Simulation summary

DFT-HSE06 run on Ba2Er2O5 (C2/m), +2.25% biaxial strain in the (010) plane, other dimensions held finished: maximum local spin moment = 2.968 Bohr magnetons
rVV10 run on VTe2 (P-6m2), (0001) biaxial strain, ε = -1% finished: maximum local spin moment = 1.021 Bohr magnetons, strain-induced change in total energy = 1.817 meV atom⁻¹, half-trace of the in-plane stress tensor (compression negative) = -1.099 GPa
N12 run on NdSF (Cmme) finished: maximum local spin moment = 2.965 Bohr magnetons
DFT-r2SCAN run on CoZrF6 (R-3) finished: maximum local spin moment = 2.717 Bohr magnetons
DFT (LDA) run on PbRuTeO6 (P312), +2% (0001) biaxial strain, out-of-plane dimension fixed finished: maximum local spin moment = 1.367 Bohr magnetons
DFT-r2SCAN run on YMoO3 (Pnma), +2.4% strain along the [001] axis, no transverse cell relaxation (remark: not the ground state) finished: maximum local spin moment = 1.941 Bohr magnetons, strain-induced change in total energy = 5.608 meV atom⁻¹, uniaxial stress (+ tensile, − compressive) = 6.047 GPa
r2SCAN+rVV10 run on Cu4Fe2SiGeS8 (Pm) finished: maximum local spin moment = 3.302 Bohr magnetons
DFT-PBEsol run on NiP2O6 (C2/m), fixed NiV2O6 cell finished: maximum local spin moment = 1.607 Bohr magnetons